Computed values

When the (100) facet of tetragonal BiYSe (P4/nmm, No. 129) (6.3-Å-thick slab) is calculated with hybrid DFT (HSE06), the work function φ is 4.58 eV. When a (100) film of RhPdAs (about 8 Å thick (on the ordered crystal's own axes)) is calculated with v2-sregTM, the work function φ is 4.64 eV. When the (010) facet of monoclinic SnPb2MgSe4 (C2/m, No. 12) (6.3-Å-thick slab) is calculated with DFT (PBEsol), the work function φ is 4.13 eV. We ran r2SCAN+rVV10 on the (10-11) facet of mu-Fe6Nb7 (8.4-Å-thick slab) and found that its work function φ is 4.10 eV. When a 2D slab of WNb2S4Se2 is calculated with DFT (LDA) (remark: doubtful), the work function φ is 6.22 eV. Measurements on GaP (F-43m) find a work function of 4.7 eV. We ran PBEsol+D3(BJ) on the (001) facet of rocksalt GaP (Fm-3m, No. 225) (12.7-Å-thick slab) and found that its work function φ is 4.82 eV. When the (110) facet of tetragonal Mo4Nb5 (I4/mmm, No. 139) (20.4-Å-thick slab) is calculated with BEEF-vdW, the work function φ is 4.64 eV. When a (100) film of PdGa3 (about 8 Å thick) is calculated with DFT (PBEsol), the work function φ is 4.10 eV. We ran DFT (PBEsol) on a (100) surface slab of Ga4Ti2La (thickness ≈ 14 Å, indices referred to the ordered cell, Al substituted for the outermost Ga) and found that its work function φ is 4.26 eV. When a (100) film of AgCu4Al2 (about 8 Å thick (on the ordered crystal's own axes)) is calculated with HISS, the work function φ is 4.03 eV. We ran rev-vdW-DF2 on the (110) facet of monoclinic Mo8Nb2Hf (C2/m, No. 12) (9.3-Å-thick slab) and found that its work function φ is 4.08 eV. We ran hybrid DFT (HSE06) on the (11-20) surface of MoRhCo2 (P3m1) (8.0 Å film) and found that its work function φ is 4.11 eV.